Q: What does PBEsol give for ordered Nb₀.₇₅Ta₀.₂₅Mo (P4/mmm)?
A: The compression modulus is 236 GPa.

Q: What does r2SCAN give for Cu₇ScO₁₂ (Im3̄) (+1.5% biaxial strain in the (110) plane)?
A: The calculated band-gap energy is 0.00 eV.

Task: estimate the PBEsol result for Y2MnNi4Sb3 (P-4m2).
Answer: C13 105.0 GPa, C33 161.6 GPa, C44 25.04 GPa, highest spin moment of any atom 3.409 μB, ν_H 0.374 and isotropic aggregate V_P 4.567 km/s

Task: estimate the r2SCAN result for Sc3PdNi2 (P4/mmm).
Answer: C33 166.8 GPa, C44 47.40 GPa, ν_H 0.336, isotropic aggregate V_P 5.386 km/s, transverse acoustic velocity v_T in polycrystalline form 2.679 km/s and elastic Debye temperature θ_D 352.7 K

Q: What does HSE06 give for TiMnO3 (R3c) (at 2.5 GPa)?
A: The net magnetic moment μ is 0.00 μB/atom.

Task: estimate the MACE-MPA-0 (machine-learned potential) result for ordered HfSn₀.₅Ge₀.₅O₄ (Cmmm).
Answer: compression modulus 188 GPa

Task: estimate the r2SCAN result for ordered TaTiS₃Te₀.₅Se₀.₅ (Cm).
Answer: density ρ 5.375 g cm⁻³, average nearest-neighbor distance 2.481 Å, lattice parameter a 11.98 Å, unit-cell parameter b 6.905 Å, unit-cell edge length c 8.719 Å and conventional unit-cell parameter β 132.8 °

Q: What does r²SCAN+rVV10 give for GeSc2Te4 (R3m)?
A: The formation energy from the elements is -0.99 eV atom⁻¹.

Q: What does r²SCAN+rVV10 give for PtVTi₂ (Ama2)?
A: The volume is 14.9 Å3/atom.

Q: What does PET-OMat-S (machine-learned potential) give for Ti2NiZn5 (I4/mmm)?
A: The volume is 14.3 Å3/atom.

Task: estimate the WC result for HgZr2Mo (P4/mmm).
Answer: DOS near E_F (about ±0.2 eV) 0.811 states/eV per atom and average electron speed at the Fermi level 3.741 10⁵ m/s

Q: What does PBEsol give for Ba2GaO4 (I4/mmm)?
A: The C33 is 160.8 GPa, the C44 is 38.21 GPa, the ν_H is 0.321, the isotropic aggregate V_P is 4.828 km/s, the transverse acoustic velocity v_T in polycrystalline form is 2.477 km/s and the elastic Debye temperature θ_D is 335.3 K.

Q: What does PBEsol give for NbMg₃O₄ (Cmmm) (remark: doubtful: the cells may be in different spin or electronic states, so their differences needn't come from the stated change)?
A: The compression modulus is 177 GPa.

Q: What does r²SCAN+D3(BJ) give for C₂H₆N₁₀O₂ (P1̄) (at 4 GPa) (remark: without LO-TO splitting)?
A: The highest Γ-point phonon frequency is 3133 1/cm.

Task: estimate the PET-OMat-S (machine-learned potential) result for Gd2Ni2In (P4/mbm).
Answer: formation energy from the elements -0.49 eV atom⁻¹

Task: estimate the GFN1-xTB (tight binding) result for laitakarite (Bi4Se3) (R-3m) (+2.4% uniaxial strain along [0001]).
Answer: E(ε) − E(0) 1.756 meV per atom and stress along the uniaxial loading direction (positive for tension) 0.862 GPa